DFT results

Formula	Symmetry	Case	Functional	Remark	Result
monoclinic ZrO2	P21/c	Sc on Zr's site next to a vacancy of O, charge 0, spin 1/2, on the O site with 3 Zr at a mean 2.09 Å, about C1 symmetry, nucleus: Zr with 6 O at 2.04 to 2.26 Å, with the most spin	DD-PBE0 on HSE06 geometries	not checked against measurements	quadrupole coupling eQVzz/h of ⁹¹Zr -50.8 MHz
ZrCp(NMe2)3 adsorbed on bare bixbyite In2O3(111)	-	coverage 0.56 per nm², intact	rev-vdW-DF2//r2SCAN+rVV10	not checked against measurements	adsorption energy (negative if bound) -2.18 eV
alpha-quartz silicon(IV) oxide	-	complex formed by Hf on the Si site and S on the O site (HfSi–SO), charge +3, spin 1/2, about C1 symmetry, nucleus: O with 1 S at 1.58 Å and 1 Si at 1.74 Å, 1.58 Å from the atom with the most spin	HSE06	-	principal ¹⁷O hyperfine value (smallest in size) 9.70 MHz; principal ¹⁷O hyperfine value (middle in size) 10.5 MHz; principal ¹⁷O hyperfine value (largest in size) -82.7 MHz; core-polarization part of the isotropic ¹⁷O hyperfine coupling 25.5 MHz
amorphous-phase InGaZnO4	-	O atom (bonded to 1 Ga and 3 Zn; 3.96 Å from the defect) at an O vacancy holding one H (charge -1; as H on metal; the missing O was bonded to 1 Ga and 3 Zn; nearest metals Zn at 1.6 Å, Zn at 1.8 Å, Ga at 1.9 Å, Zn at 2.0 Å and In at 3.4 Å)	LAK on r2SCAN geometries	such values missed their lab check; a learned potential made the glass; metals trap two of the electrons, and in HSE06 such forms are almost never as stable as charge +1	quadrupole coupling C_Q of ¹⁷O -2.57 MHz
Si₂Ge≡Si• defect at the SiO2/Si0.5Ge0.5(001) interface, Si0.5Ge0.5 pseudomorphic to Si	-	0.8 Å into the Si0.5Ge0.5 from interface 2, total charge 0, reaction: Si-H + HF → Si-F + H2	r2SCAN+rVV10 + transition-state theory with a kT/h prefactor	one path at one site in one model; not checked against measurements	log10 of the zero-point-corrected reverse rate per second (at 125 °C) -8.6; log10 of the zero-point-corrected reverse rate per second (at 400 °C) 0.4
tetragonal rutile tin dioxide	-	substitutional rhenium on the tin site, net magnetization 0 μB (q = +3), 1 μB (q = +2)	r2SCAN	one charge would lose its carrier to a band	mass-weighted displacement ΔQ between the charge states (+3/+2) 1.99 amu^½ Å; largest displacement of an atom between the charge states (+3/+2) 0.09 Å
bare Ir(111)	-	band of the bend of CH bonded to two C and Ru (mixed with the C-C stretch of CH bonded to two C and Ru; the 3rd highest in wavenumber of 6 such; 2 modes per cell) at the reacting site after the step RuCp2 → Ru(C5H5)* + C5H5*, 1.0 nm² cell	r2SCAN+rVV10	the product may have lower forms	share of the named motion in the band 66 %
interstitial N at the coincidence interface of Si-terminated NiSi2(111) with O-terminated α-quartz SiO2(0001)	-	most stable site, solute coverage 1 atom per 0.88 nm², 7:4 coincidence cell, 19.1° rotation, SiO2 strained 2.4% and 2.4%	r2SCAN	an idealized interface, with no sites tried inside the SiO2; the partner has distorted	shortest N-Si distance from the solute 1.73 Å; Bader charge of the N solute -2.36 e; Voronoi volume of the N solute 12.4 Å³
SiH2I2 + CH3CH2OH → SiH2IOCH2CH3 + HI (gas-phase protonolysis)	-	-	ωB97X-D3(BJ)	-	reaction entropy at 298 K and 1 bar -12.6 J/(mol K); zero-point contribution to the reaction enthalpy -10.7 kJ/mol
NiF2 (110)	-	reaction Ni* + 2 F* + 2 Zn(C2H5)2(g) → Ni vacancy + Ni(C2H5)2(g) + 2 ZnF(C2H5)(g) at a top Ni atom (originally bonded to 5 F), surface unit cell of 1.20 nm²	HSE06-D3(BJ)//r2SCAN+rVV10	r2SCAN+rVV10 missed its lab check on which materials etch	overall reaction energy per atom removed 4.90 eV
wz-Zn0.67Mg0.33O with La and compensating vacancies on 4.17% and 2.08% of the cation lattice sites, respectively	-	fully relaxed Zn29Mg16La2O48 supercell, one special quasi-random structure	r2SCAN+rVV10	not checked against measurements	lattice constant a 3.282 Å; lattice constant c 5.120 Å
breaking of the silicon–silicon bond in Si(SiH3)3-SiH3 (a molecular model of silicon) by the F⁻ anion with the NH4⁺ cation in water	-	3 additional explicit water molecules, 1 M preassociated etchant, direct pathway without adduct formation	ωB97M-V/SMD//B3LYP-D4	this method missed its lab check	Gibbs energy barrier at 25 °C (largest rise from the reactants or any minimum reached first) 131.2 kJ/mol; log10 of the Eyring rate per bond in s⁻¹ (25 °C, 1 mol/L of preassociated etchant) -10.2
six-coordinate site of α-AlF3(01-12)	-	reaction Al* + 3 F* + 2 HCl(g) → Al vacancy + AlFCl2(g) + 2 HF(g) at a top Al atom (originally bonded to 6 F), surface unit cell of 1.92 nm²	ωB97M-V//r2SCAN+rVV10	r2SCAN+rVV10 missed its lab check on which materials etch	overall reaction energy per atom removed 5.95 eV
reaction Mo(PhEt)2* → Mo(PhEt)* + PhEt* on Mo(321) precovered with 0.6 PhEt per nm²	-	1.67 nm² cell, PhEt: ethylbenzene	rev-vdW-DF2	-	Mo-C distance in the transition state (breaking bond) 3.23 Å; magnitude of the transition state's imaginary frequency (rigid slab) 67 cm-1; net Bader charge on the adsorbate in the transition state -1.53 e; zero-point correction to the forward barrier 0.00 eV
second transition state in the aqueous cleavage of the Ge-Si bond of Ge(OH)2-Si on an edge of a ten-atom cage cut from silicon and capped with H, as on a (100) face, with Si elsewhere (a cluster model of SiGe) by HF2⁻	-	3 further explicit waters, etchant at 1 mol/L, associative path; at this point: Ge-Si breaks	ωB97M-V/SMD//B3LYP-D4	-	Ge-Si Wiberg bond order (bond to the leaving group) 0.06; intrinsic atomic orbital charge on the central Ge 1.36 e; intrinsic atomic orbital charge on the leaving Si -0.43 e
bare TiN(100) surface	-	surface N atom (bonded to 5 Ti, and to C of the adsorbate; level with the adsorbate-free surface's top heavy atom) beside intact adsorbed COS, adsorption density 0.86 nm⁻²	r2SCAN on r2SCAN+rVV10 geometries	-	Bader charge of N (ground state) -1.65 e; Bader charge of N (with the core hole, counting its charge) -1.42 e
aqueous cleavage of the Sn-O bond of Sn(OH)3-OSn(OH)2CH3 (a cluster model of a tin-oxo resist) by acid hydrolysis with H3O⁺	-	reactants plus 3 explicit H2O, etchant conc. 1 M, hydrolysis route	PBE0-D3(BJ)/SMD//B3LYP-D4	this method missed its lab check; includes the metal's uptake of water; the metal may hold too few waters; forms with a further bridge, which can be much lower, were left out	Gibbs energy of the reactant complex relative to the separated reactants (25 °C) -44.6 kJ/mol; Gibbs energy of the transition state relative to the separated reactants (Sn-O breaks, 25 °C) -22.7 kJ/mol; Gibbs energy of the product complex relative to the separated reactants (25 °C) -39.9 kJ/mol
dissociation of adsorbed SiH2Cl2 into SiH2Cl* and Cl* on the Ni/Si-terminated (111) surface of NiSi at a Cl precoverage of 6.9 nm⁻²	-	1.16 nm² surface supercell	rev-vdW-DF2	this method missed its lab check on clean surfaces' barriers; the layer rearranges into a higher form than its reference, and a lower one may exist	reverse activation barrier from the separately adsorbed products 1.17 eV
rhodium aluminide	#221	tensile loading in the [110] direction, uniaxial stress state	RPBE	the same calculation in r2SCAN missed its lab check; in r2SCAN an instability sets in before the peak	ideal tensile strength (first peak of the true stress) 28.3 GPa
an O vacancy with added N near the interface of amorphous HfO2 on amorphous SiO2	-	1.5 Å into the amorphous SiO2 from interface 1	TASK	one site in one model; the same calculation in HSE06 missed its lab check	transition level above valence band of amorphous HfO2 (+1/-1) 1.07 eV
aqueous conversion of [Ge(C7H5O3)(OH)3(H2O)] (trigonal bipyramidal, singlet, ligand bound by 1 carboxyl O, protonated at phenolic O) to [Ge(C7H4O3)(OH)2(H2O)] (trigonal bipyramidal, singlet, ligand bound by 1 carboxyl O and 1 phenolic O)	-	balanced by liquid water; ligand, in any protonation state: salicylate	PBE0-D3(BJ)/SMD//B3LYP-D4 with no outer waters	not checked against measurements	standard Gibbs energy change at 25 °C -0.4 kJ/mol
an O vacancy with 2 N in place of 2 O beside it near the interface of amorphous SiO2 on β-Ga2O3(-201)	-	1.0 Å into the β-Ga2O3 from interface 1	HSE06	one site in one model; shallow levels aren't counted; probably a metastable form; a more oxidized form may be more stable	stable charge with the Fermi level at the VBM of β-Ga2O3 4 e
intergranular diffusion of As along the Σ5 (210)[001] symmetrical tilt boundary in fcc Rh	-	-	RPBE	the same calculation in r2SCAN missed its lab check	migration barrier of the pair of substitutional As and a vacancy on Rh sites (along [001]) 0.81 eV; migration barrier of the pair of substitutional As and a vacancy on Rh sites (along [1-20]) 1.51 eV; migration barrier of the As interstitial or interstitialcy (along [001]) 0.94 eV; migration barrier of the As interstitial or interstitialcy (along [1-20]) 1.48 eV
the transition state of the gas-phase protolysis RuOF4 + (CH3)3CNH2 → RuO((CH3)3CNH)F3 + HF	-	singlet path	ωB97X-D3(BJ)	-	Ru-F distance (breaking bond) 2.24 Å; Ru-F Mayer bond order (breaking bond) 0.41; H-N distance (breaking bond) 1.29 Å; H-N Mayer bond order (breaking bond) 0.41; Ru-N distance (forming bond) 2.00 Å; Ru-N Mayer bond order (forming bond) 0.83